Calculated properties

* Mg1 P2 Sr2 [Cmc21]: DFT-HSE06 computed smallest direct gap 2.21 eV, computed fundamental gap including spin–orbit effects 1.97 eV, ρ 3.24 g/cm3, decomposition energy ΔEd (compound minus competing phases) -29 meV/atom
* AgCu15Si8Se16S8 [P1]: r2SCANh volume per atom 19.7 Å3/atom
* Hg1 Li2 O4 Si1 [I-42m]: r2SCAN+rVV10 E_form -2.17 eV atom⁻¹
* Mo3 Nb1 O36 Sc17 [P1]: DFT-r2SCAN compression modulus 178 GPa
* Cu4 Si2 U1 [Cmmm]: DFT-r2SCAN E_form -0.27 eV atom⁻¹
* Cr1 Pb23 Sn8 Te32 [Cm]: r2SCAN+rVV10 shear modulus 24 GPa, E 59 GPa
* Ca1 O9 Sr2 Ti3 [P4/mmm], (110) slab, atoms: as cut, against: GaAs: band alignment (HSE06, as a correction to r2SCAN+rVV10) HSE06 conduction band offset relative to GaAs -1.71 eV, hole barrier height Φh from GaAs (HSE06) 3.64 eV, barrier height min(Φe, Φh) from GaAs at the HSE06 level -1.71 eV
* Al6 Fe5 [Immm]: DFT-r2SCAN mean formation energy of a set of vacancies 0.44 eV